{"formula": "CaBa3Sb2O6", "sg": "P-3m1", "xc": "r²SCAN", "electrons per atom (filled shells, O 2p)": 5.2, "band centre from the Fermi level (filled shells, O 2p) [eV]": -4.38}
{"formula": "FeCrVSi", "sg": "F-43m", "xc": "r²SCAN", "electrons per atom (filled shells, Si 3p)": 3.1, "band centre from the Fermi level (filled shells, Si 3p) [eV]": -4.65}
{"formula": "FeEr7I12", "sg": "R-3", "xc": "r²SCAN+rVV10", "electrons per atom (filled shells, Er 5d)": 2.1, "electrons per atom (filled shells, Fe 3d)": 6.9, "band centre from the valence band top (filled shells, Fe 3d) [eV]": -1.37, "electrons per atom (filled shells, I 5p)": 5.3, "band centre from the valence band top (filled shells, I 5p) [eV]": -4.33}
{"formula": "Cs3NaU2S6", "sg": "C2/m", "xc": "r²SCAN+rVV10", "electrons per atom (filled shells, Cs 5p)": 5.9, "band centre from the Fermi level (filled shells, Cs 5p) [eV]": -9.67, "electrons per atom (filled shells, U 6d)": 2.4, "electrons per atom (filled shells, U 5f)": 2.9, "band centre from the Fermi level (filled shells, U 5f) [eV]": -1.16, "electrons per atom (filled shells, S 3p)": 4.8}
{"formula": "PaAgSe3", "sg": "C2/m", "xc": "r²SCAN+rVV10", "electrons per atom (filled shells, Ag 4d)": 9.8, "band centre from the valence band top (filled shells, Ag 4d) [eV]": -3.56, "electrons per atom (filled shells, Pa 6d)": 2.8, "electrons per atom (filled shells, Pa 5f)": 1.7, "band centre from the valence band top (filled shells, Pa 5f) [eV]": -1.33, "electrons per atom (filled shells, Se 4p)": 4.4}
{"formula": "AlTiPt2", "sg": "C2/m", "xc": "r²SCAN", "electrons per atom (filled shells, Pt 5d)": 9.0, "band centre from the Fermi level (filled shells, Pt 5d) [eV]": -4.21, "electrons per atom (filled shells, Ti 3d)": 2.8, "band centre from the Fermi level (filled shells, Ti 3d) [eV]": -2.34, "electrons per atom (filled shells, Al 3p)": 2.4, "band centre from the Fermi level (filled shells, Al 3p) [eV]": -4.55}
{"formula": "BaAg6In4", "sg": "P-6", "xc": "r²SCAN", "electrons per atom (filled shells, In 5p)": 2.5, "band centre from the Fermi level (filled shells, In 5p) [eV]": -2.72}
{"formula": "HfPd2Si2", "sg": "I4/mmm", "xc": "r²SCAN", "electrons per atom (filled shells, Hf 5d)": 3.0, "band centre from the Fermi level (filled shells, Hf 5d) [eV]": -2.70, "electrons per atom (filled shells, Pd 4d)": 9.3, "band centre from the Fermi level (filled shells, Pd 4d) [eV]": -4.28, "electrons per atom (filled shells, Si 3p)": 3.0, "band centre from the Fermi level (filled shells, Si 3p) [eV]": -4.42}